First-principles data

At the HSE06 on r2SCAN geometries level, a Zn atom (neighbours O at 2.02 and 2.09 Å; H at 1.63 and 1.70 Å; nearest metal Ga at 3.08 Å; 1.54 Å from the defect) at an O vacancy holding two H (charge 0; as two H on metals; the missing O was bonded to 1 Ga and 2 Zn; nearest metals Zn at 1.5 Å, Zn at 2.7 Å, Zn at 2.8 Å, Zn at 3.5 Å and Ga at 3.5 Å) in amorphous InGaZnO4 (remark: such values missed their lab check; a learned potential made the glass; the structure isn't a minimum in HSE06; includes a lasting rearrangement of the glass) shows an electric quadrupole interaction constant C_Q(⁶⁷Zn) of 14.4 MHz and a ηQ of 0.10.